Simulation summary

Compound & Theory & Remark & n-type barrier height [eV] & p-type barrier height [eV] \\
\hline
fcc Ag(110) deposited on cubic Ca$_{3}$SnO(110) & r2SCAN+rVV10 with HSE06 band edges & this method failed a lab check: a barrier's change between two metals on one substrate & 0.71 & -0.47 \\